* Ga2Al5P7 (space group R3m): HSE06 calculated smallest direct gap 2.888 eV